DFT results

| Crystal | Symmetry | Case | Theory | Remark | Lattice thermal conductivity along the b axis at 300 K (BTE, r2SCAN+U) with the atomic mass of one element modified [W/(m·K)] | κ_ph ∥ c (300 K, phonon BTE, r2SCAN+U, mass of one atomic species changed) [W/(m·K)] |
|---|---|---|---|---|---|---|
| HfWO₄ | I4₁/amd | temperature: 300, mass of: Hf, mass: 12.0 | Boltzmann equation in r²SCAN+U, with Hf's mass set to 12 | without scattering by spins | 16.40 | 15.93 |